First-principles data

formula; space group; functional; remark; ΔH_mix relative to GaAlO3 (R32) and GaInO3 (R32) [meV atom⁻¹]
ordered GaAl0.5In0.5O3; R3; SCAN; doubtful: it includes the strain energy of another functional's geometry; 5.055